When one B atom filling a monovacancy 1.8 Å beneath the Rh(100) surface (B moves off-site on relaxation) is calculated with rev-vdW-DF2, the h_B above the clean-surface top atomic plane is -0.21 Å, the B displacement from the ideal lattice site is 1.61 Å, the r(B–nearest Rh) is 2.01 Å, the B Bader charge is 0.37 e and the maximum host-atom displacement Δr<sub>max</sub> is 0.10 Å.